First-principles data

Zr4CoNiPt2 (Pm)
functional: SCAN
mean density of states in a window of roughly ±0.4 eV centred on EF: 0.728 states/eV per atom

YPdTl (P31m)
functional: r2SCAN+D3(BJ)-ATM
mean density of states in a window of roughly ±0.4 eV centred on EF: 0.576 states/eV per atom

Ag2HPO4 (P3112), substitutional Cd on the Ag site (Cd_Ag) (5-fold site), 1 out of 6
functional: r²SCAN
a-axis length: 6.344 Å
unit cell dimension c: 8.345 Å
⟨dNN⟩ (dopant site, 2-fold coordination): 2.289 Å
ΔV/V (per-atom volumes): 1.488 %

PtAg3 (C2/m)
functional: GGA-PBEsol
E_f: 0.00 eV atom⁻¹

YMoO4 (I41/amd)
functional: GGA-PBEsol
E_f: -2.60 eV atom⁻¹

TaZn3(0001) slab (P63/mmc), film thickness 11.1 Å
functional: vdW-DF3-opt1
remark: doubtful: it includes the strain energy of another functional's geometry
surface energy: 2.05 J m⁻²

Fe4Ir4Mn4AlGa3 (P-43m)
functional: GGA-PBEsol
mean atomic volume: 12.9 A^3/atom

CaV2O6 (C2/m), Se substituting for V, 1 in 6
functional: PBEsol+U
total spin moment ms of the cell: 1 μB
maximum local spin moment: 0.180 μB

Ti12AgZn3 (P4/mmm), neutral Ti-site vacancy (V_Ti) (site 4 of 5), periodic cell with 32 atoms
functional: GGA-PBEsol
mean density of states in a window of roughly ±0.4 eV centred on EF: 1.355 states/eV per atom

AlSCl (P21/m), neutral Cl interstitial (Cl_i), 48-atom supercell, referenced to the pure elements
functional: OFR2
remark: doubtful: it includes the strain energy of another functional's geometry
formation enthalpy: 1.26 eV

TiTaGe (I4/mmm), Nb substituting for Ta, 1 in 10
functional: HSE
mean density of states in a window of roughly ±0.4 eV centred on EF: 0.418 states/eV per atom

Co2PdNi (P-6m2)
functional: r²SCAN
mean density of states in a window of roughly ±0.4 eV centred on EF: 0.991 states/eV per atom
spin polarisation of the electronic states near the Fermi level: -69.44 %
maximum local spin moment: 2.061 μB

FeGe2, film with its surfaces parallel to the (100) planes, ≈9 Å thick, Ge → Si substitution at the outermost Ge sites
functional: r²SCAN
remark: doubtful
work function: 4.94 eV

Ba3SiS4O (R3m)
functional: HSE
computed energy gap: 3.94 eV

Ni4ZnAl (C2/m), (100) surface, 15.3 Å film
functional: HISS
remark: doubtful: it includes the strain energy of another functional's geometry
surface energy: 2.03 J m⁻²

Mn4Fe2PtNi3(110) slab (P4mm), film thickness 6.0 Å
functional: HSE
remark: doubtful
work function: 4.40 eV

In2GeSTe2 (P3m1), neutral Te-site vacancy (V_Te) (next to 6 In), 24-atom supercell, referenced to the pure elements
functional: r²SCAN
formation enthalpy: 0.95 eV

KRhSe2 (P-3m1)
functional: GW (G0W0@PBEsol)
computed minimum direct energy gap: 1.450 eV

Y3Zn2Si4(010) slab (C2/m), film thickness 8.1 Å
functional: r²SCAN
mean density of states in a window of roughly ±0.2 eV centred on EF: 0.413 states/eV per atom

Co2PtNi2 (R-3m)
functional: LDA
magnetic moment: 0.99 μB/atom

Co2Al5(11-20) slab (R-3m), film thickness 6.9 Å
functional: GGA-PBEsol
work function: 4.20 eV

ScHfRhZn (P4mm), (110) surface, 6.9 Å film
functional: r²SCAN
mean density of states in a window of roughly ±0.2 eV centred on EF: 0.812 states/eV per atom

SrCa5Ag6 (P2/m), neutral Ag-site vacancy (V_Ag) (next to 6 Ag, 6 Ca and 2 Sr), periodic cell with 24 atoms
functional: optB88-vdW
mean density of states in a window of roughly ±0.4 eV centred on EF: 0.692 states/eV per atom

CaPtCuGa2 (I-4m2)
functional: PET-OMAD-S (machine-learned potential)
remark: without LO-TO splitting
highest phonon wavenumber at q = 0 (without LO–TO splitting): 226 1/cm